* Fe2BP3O12 [#176], (0001) face, terminated by Fe over 3 O, from the bulk band edges: DFT-HSE06 conduction band minimum below the vacuum level 2.88 eV
* hafnium titanium oxide (HfTiO4) [#119], (101) face, terminated by O over Hf and, on the other side, terminated by O over Ti: DFT-r2SCAN averaged surface energy E_surf 0.83 J/m^2, half the trace of the mean surface stress tensor (tensile positive) 1.2 N/m
* titanium tin oxide (TiSnO4) [#65], (110) face, terminated by O over Ti, from the bulk band edges: DFT-r2SCAN VBM depth below vacuum 7.91 eV
* niobium telluride (Nb3Te) [#223], (110) face, terminated by Te over Nb and, on the other side, terminated by Nb over Nb and Nb: DFT-r2SCAN averaged surface energy E_surf 1.64 J/m^2, half the trace of the mean surface stress tensor (tensile positive) 2.7 N/m
* strontium calcium copper arsenide (SrCaCu2As2) [#164], (0001) face, terminated by a half-occupied layer of Sr over CuAs, from the bulk band edges: DFT-r2SCAN (remark: The ionisation energy lies outside the usual range, so it may be wrong) conduction band minimum below the vacuum level 1.64 eV
* Sr2VN3 [C2/c], La on Sr's site, site 8f at 0.25 0.11 0.42, in the growth that favours it most: r2SCAN with HSE06 band edges (remark: further charges may be stable) formation energy at the VBM for charge state +1 -2.44 eV, formation energy at the VBM for charge state 0 0.06 eV
* magnesium zinc oxide (Mg2ZnO3) [#164], Li(Zn), growth conditions giving the lowest defect formation energy: r2SCAN with HSE06 band edges (remark: further charges may be stable) formation energy at the VBM for charge state +1 1.75 eV, formation energy at the VBM for charge state 0 0.99 eV, formation energy at the VBM for charge state -1 1.82 eV
* NP-SnPdLa, (101) face, terminated by La over SnPdLa: DFT-r2SCAN Δz of surface La (positive away from the slab center) -0.18 Å